rev-vdW-DF2 gives GeBi<sub>2</sub>Te<sub>4</sub> (R3m) (remark: doubtful: the gap is so narrow that the bands may be inverted) an effective mass of electrons of 0.12 m₀.
WC gives Sn<sub>3</sub>PtSe<sub>7</sub>S (Cm) (remark: doubtful: the gap is so narrow that the bands may be inverted) an effective mass of electrons of 0.45 m₀.
LDA gives InGa<sub>4</sub>P<sub>3</sub>As<sub>2</sub> (Cm) an effective mass of electrons of 0.05 m₀.
PBEsol+D3(BJ) gives a freestanding sheet of Bi<sub>2</sub>Sb<sub>4</sub>Se<sub>3</sub>Te<sub>6</sub> (C2/m) (2 layers) an effective mass of electrons of 0.09 m₀.
BLYP predicts that HfGe<sub>2</sub>N<sub>4</sub> (Fd-3m) has an effective mass of electrons of 0.70 m₀.
GGA-PBE gives Ga<sub>4</sub>Sc<sub>2</sub>AlInO<sub>12</sub> (P1) an effective mass of electrons of 0.32 m₀.
r2SCAN+D3(BJ) predicts that a freestanding sheet of 4H-GaSe (2 layers) has an effective mass of electrons of 0.15 m₀.
LDA predicts that Na<sub>2</sub>SrGeS<sub>4</sub> (I-42m) has an effective mass of electrons of 0.49 m₀.